Task: estimate the r²SCAN+rVV10 result for a free-standing SnO<sub>2</sub>(110) thin film (rutile, P42/mnm, 4 cation layers) (lattice relaxed parallel to the surface, original as-cut areas, both faces bare) (remark: this method missed its lab check).
Answer: deviation of the cation interplanar spacing d_1,2 from its bulk value (planes indexed from the surface, averaged over the two film surfaces) 1.6 % and deviation of the cation interplanar spacing d_2,3 from its bulk value (planes indexed from the surface, averaged over the two film surfaces) 0.5 %